Within r2SCAN, YMn3Al3GaO12 (R-3) (spins 120° order) is found to have a largest on-site spin moment of 3.277 Bohr magnetons and an E − E(FM start) of -14.79 meV per Mn atom.
Within r2SCAN+rVV10, NiO (nickel oxide) (I4/mmm) (spins parallel) is found to have a largest on-site spin moment of 1.693 Bohr magnetons. Measurements on NiO (Fm-3m) find an ordered moment of 1.9 μB (for Ni).